Computed values

HISS run on near-interface Si vacancy bearing 2 H atoms in the Si₂N₂O/Si(001) stack, 3.5 Å from interface 1 on the Si side (remark: one site in one model; shallow levels aren't counted; includes a wider rearrangement of the stack; a broken-symmetry spin state) finished: equilibrium charge state at E_F = E_VBM of Si = 1 e, stable charge state with the Fermi level at the conduction band minimum of Si = 0.00 e
HISS run on N on Si's site near the interface of nitrided SiO2 on Si(001), 7.6 Å from interface 1 on the Si side (remark: one site in one model; shallow levels aren't counted) finished: equilibrium charge state at E_F = E_VBM of Si = 1 e, stable charge state with the Fermi level at the conduction band minimum of Si = -1 e
HISS run on an O vacancy with added H near the interface of Si4O5N2 on Si(001), 0.6 Å into the Si from interface 2 (remark: one site in one model; shallow levels aren't counted; a nearby site is lower; a lower state of another sort isn't counted) finished: equilibrium charge state at E_F = E_VBM of Si = 1 e, stable charge state with the Fermi level at the conduction band minimum of Si = -1 e
TASK run on interstitial H near the HfO₂/Si(001) interface, 0.8 Å into the amorphous HfO2 from interface 2, the lower (001) face of Si against HfO2, bonded to 1 O at charge +1, bonded to 2 Hf at charge -1 (remark: one site in one model; shallow levels aren't counted; its depth differs with its charge) finished: equilibrium charge state at E_F = E_VBM of Si = 1 e, stable charge state with the Fermi level at the conduction band minimum of Si = -1 e
HISS run on interstitial H near the HfSiO₄/Si(001) interface, interface 1 (upper (001) face of Si, against HfSiO₄), 3.7 Å deep in Si, 2 bonded Si neighbours when charged +1, 1 when charged -1 (remark: one site in one model; shallow levels aren't counted; its depth differs with its charge) finished: equilibrium charge state at E_F = E_VBM of Si = 1 e, stable charge state with the Fermi level at the conduction band minimum of Si = -1 e
HSE06 hybrid DFT run on H_i near the interfaces of Hf₀.₅Zr₀.₅O₂ with a SiO₂ interlayer on Si(001), 1.7 Å into amorphous SiO₂ from interface 2, the first SiO₂/Hf₀.₅Zr₀.₅O₂ interface, bonded to 1 O at charge +1 and to 2 Hf at charge -1 (remark: one site in one model; shallow levels aren't counted; its depth differs with its charge) finished: equilibrium charge state at E_F = E_VBM of Si = 1 e, stable charge state with the Fermi level at the conduction band minimum of Si = -1 e
r2SCAN meta-GGA run on interstitial H near the Al₂O₃/Si(001) interface, 1.0 Å inside a-Al₂O₃, from interface 2, the lower Si(001)/a-Al₂O₃ interface, bonded to 1 O in the +1 charge state and to 1 Si in the -1 state (remark: one site in one model; shallow levels aren't counted; its depth differs with its charge) finished: equilibrium charge state at E_F = E_VBM of Si = 1 e, stable charge state with the Fermi level at the conduction band minimum of Si = -1 e
r2SCAN meta-GGA run on H_i near the interfaces of ZrO₂ with a SiO₂ interlayer on Si(001), 0.3 Å inside a-SiO₂, from interface 4, the lower Si(001)/a-SiO₂ interface, bonded to 1 O in the +1 charge state and to 1 Si in the -1 state (remark: one site in one model; shallow levels aren't counted; its depth differs with its charge) finished: equilibrium charge state at E_F = E_VBM of Si = 1 e, stable charge state with the Fermi level at the conduction band minimum of Si = -1 e